With HSE06 (partly with r2SCAN force constants) + T-matrix and Boltzmann transport, we obtain for Te on C's site in C (space group Fd-3m) (charge -1, 1 unpaired electron, Te relaxed off the site, no free-carrier scattering, 1e20 defects/cm³) (remark: the same calculation in r2SCAN missed its lab check on dopants that give free carriers; leaves out scattering by the defect's spin or reorientation; from a small supercell, whose images affect the defect strongly) an average rate of phonon scattering by defects at 4 THz from bond-stiffness changes alone of 0.44 ns⁻¹, an average rate of phonon scattering by defects at 6 THz from bond-stiffness changes alone of 2.6 ns⁻¹, an average rate of phonon scattering by defects at 8 THz from bond-stiffness changes alone of 11 ns⁻¹, an average rate of phonon scattering by defects at 12 THz from bond-stiffness changes alone of 190 ns⁻¹, an average rate of phonon scattering by defects at 16 THz from bond-stiffness changes alone of 170 ns⁻¹ and an average rate of phonon scattering by defects at 24 THz from bond-stiffness changes alone of 180 ns⁻¹.
Calculations on vacancy-trapped bromine in iridium (Ir) (space group Fm$\bar{3}$m) (bromine with 12 Ir in its first coordination shell) with DFT-r2SCAN (remark: not checked against measurements; the small cell strains the interstitial, raising its energy) yield an interstitial Br–vacancy binding energy without zero-point correction (positive = attractive) of 7.81 eV and a binding energy E$_b$ between the vacancy and the Br interstitial (zero-point vibrations included, positive if binding is favourable) of 7.86 eV.
Calculations on an In atom (bonded to 5 O and 1 H; to 6 O without the defect; 2.38 Å from the defect) at an O vacancy holding two H (charge 0; as two H on metals; the missing O was bonded to 3 In and 1 Zn; nearest metals In at 2.0 Å, In at 2.5 Å, Zn at 2.5 Å, In at 2.7 Å and In at 2.8 Å) in amorphous 5:1:3 indium-gallium-zinc oxide with LAK on r2SCAN geometries (remark: such values missed their lab check, which had only other elements; a learned potential made the glass; includes a lasting rearrangement of the glass) yield a QCC C_Q for In-115 of 259 MHz.
With ωB97X-D3(BJ), we obtain for gaseous Nb(HCOO)Br4 a dipole moment μ of 1.09 D.